r²SCAN gives KLiBeF4 (P63) an ab-plane hole mass of 29 m_0 and a hole effective mass along c of 4.3 m_0.

r²SCAN gives Ag2Bi2O2SeS (P4mm) an ab-plane hole mass of 0.50 m_0 and a hole effective mass along c of 1.1 m_0.